DFT results

r²SCAN predicts that MgO$_6$SiTe(10$\bar{1}$2) surface (P$\bar{3}$1c) has a surface energy γ of 1.20 J/m².
r²SCAN gives the (211) surface of Zr2CdAl (P4/mmm) a surface energy γ of 1.69 J/m².
r²SCAN gives Al$_2$BaMg$_{10}$(101) surface (Fmmm) a surface energy γ of 0.75 J/m².
r²SCAN gives B$_2$Ir$_5$Sc$_2$Ti(211) surface (P4/mbm) a surface energy γ of 2.37 J/m².
r²SCAN predicts that AlNOZn(012) surface (Pmc2$_1$) (remark: may be polar) has a surface energy γ of 1.91 J/m².
r²SCAN gives Ag$_3$Bi$_2$Cs$_3$(0001) surface (R$\bar{3}$m) (remark: may be polar) a surface energy γ of 0.28 J/m².
r²SCAN predicts that the (010) surface of Ba5In4Te4S7 (Imm2) has a surface energy γ of 0.20 J/m².
r²SCAN gives the (001) surface of BaZrO$_3$ (barium zirconate) (I4/mcm) a surface energy γ of 1.17 J/m².
r²SCAN predicts that the (001) surface of BaIn (Cmcm) has a surface energy γ of 0.52 J/m².
r²SCAN predicts that La$_8$NbO$_{48}$Sb$_7$Ti$_8$(10$\bar{1}$0) surface (P312) (remark: may be polar) has a surface energy γ of 1.55 J/m².
r²SCAN predicts that the (332) surface of Zr2Si (I4/mcm) has a surface energy γ of 2.14 J/m².
r²SCAN predicts that Ta$_4$W$_5$(110) surface (I4/mmm) has a surface energy γ of 2.96 J/m².